First-principles data

- amorphous In2O3, O atom (bonded to 4 In; 3.65 Å from the defect) at an O vacancy (charge 0; the missing O was bonded to 4 In; nearest metals In at 1.7 Å, In at 2.2 Å, In at 2.3 Å, In at 2.6 Å and In at 3.8 Å): r2SCAN meta-GGA (remark: such values missed their lab check; a learned potential made the glass; it may ionize in a larger cell; includes a lasting rearrangement of the glass) oxygen-17 quadrupolar coupling C_Q 2.86 MHz, electric field gradient asymmetry parameter 0.75